Simulation summary

A large monolayer island on the (10-10) surface of Co in P63/mmc (unreconstructed, Wulff shape at 0 K from the step along [-12-10] and the step along [0001]) was studied in RPBE on rescaled PBEsol geometries (remark: the same calculation in r2SCAN+rVV10 missed its lab check), where its island width ratio w_max/w_min equals 1.50, its island perimeter fraction of [-12-10]-oriented steps equals 53 % and its island perimeter fraction of [0001]-oriented steps equals 47 %.